Calculated properties

[N12] Cu4CrFeSn2S8 in I-4m2, tetragonal (remark: doubtful: it includes the strain energy of another functional's geometry): mixing energy relative to Cu2FeSnS4 and Cu2CrSnS4 in the P-42m structure = -3.339 meV per atom